Calculations on a sheet of TiPt2S2Se4 (-1% uniaxial strain along a shortest lattice vector) with r2SCAN (remark: doubtful: the k-points may have missed a band edge, or a crossing of bands) yield a CBM effective mass of 1.05 mₑ.
Calculations on Hf1 O8 Si1 Ti1 Zr1 (space group P2) (under biaxial strain of -2% in the (100) plane) with LDA yield a CBM effective mass of 0.89 mₑ.
Calculations on LaLuO3 (lanthanum lutetium oxide) (space group P3m1) with PBEsol yield a CBM effective mass of 1.07 mₑ.
Calculations on Al2 O6 Sc1 Y1 (space group P4/mmm) (external pressure of 20 GPa) with WC yield a CBM effective mass of 0.59 mₑ.